| Compound | Symmetry | System | Method | Remark | Surface energy γ [J/m^2] |
|---|---|---|---|---|---|
| CdSn3Te4 | #123 | (110) surface, 15.5-Å-thick slab | hybrid DFT (HSE06) | doubtful: it includes the strain energy of another functional's geometry | 0.16 |
| LaRh2Si2N | I4/mmm | (100) surface, 8.0 Å film | DFT-PBEsol | - | 1.92 |